We ran the RPA on formation and cohesion (on r2SCAN's orbitals) on Mg₈Cu₂AgIn₃ (P4/mmm) and found that its RPA cohesive energy is 2.06 eV per atom.
We ran the RPA on formation and cohesion (on r2SCAN's orbitals) on Co₂P (dicobalt phosphide) (Fm-3m) and found that its RPA cohesive energy is 4.34 eV per atom.